Computed values

clean (100)-oriented TiN surface, surface Ti atom (bonded to 5 N, and to C of the adsorbate; 0.1 Å above the adsorbate-free surface's top heavy atom; one of 2 alike) beside the adsorbed product of the step AlMe2* → AlMe* + Me* (earlier: AlMe3 monomer dissociates at its bond to Me), coverage 0.86 per nm²; r2SCAN ΔSCF on r2SCAN+rVV10 geometries (remark: its lab check passed, but had no case like this; the program warned about the relaxation's electronic state; its calibration, in a metal, may not carry over; the product may have lower forms); core-level Ti 2p3/2 binding energy (from the Fermi level, calibrated to one measured line) 455.15 eV
TiO2(001) (anatase, hydroxylated, terminal OH at 4.7 nm⁻²), surface Ti atom (bonded to 5 O, and to F of the adsorbate; 1.6 Å below the adsorbate-free surface's top heavy atom) beside intact adsorbed XeF2, coverage 0.78 per nm²; HSE06 ΔSCF on r2SCAN+rVV10 geometries (remark: its lab check passed, but had no case like this; the real surface's full reconstruction is left out; its calibration, in a metal, may not carry over; at best metastable, as a reacted form is lower; less sure for a transition metal in a compound); core-level Ti 2p3/2 binding energy (from the vacuum level of the adsorbate-free surface, calibrated to one measured line) 463.70 eV
clean C54 TiSi2(001) surface, Ti atom (bonded to 4 N, and to 2 Si of the surface) of intact adsorbed Ti(NMe2)4, coverage 0.64 per nm²; RPBE ΔSCF on r2SCAN+rVV10 geometries (remark: its lab check passed, but had no case like this; the thin slab distorts; the surface is metastable, as it has a lower form; partly dissociated, with a bond stretched by over 18%; its calibration, in a metal, may not carry over; less sure for a transition metal in a compound); core-level Ti 2p3/2 binding energy (from the Fermi level, calibrated to one measured line) 454.98 eV